## FeIr6Ru2 (C2/m, no. 12)
r²SCAN results
abs(m_spin) on Fe (SOC): 3.07 μ_B

## Li3PaTe6Y2 (C2/m, no. 12)
r2SCAN+rVV10 results
abs(m_spin) on Pa (SOC): 1.12 μ_B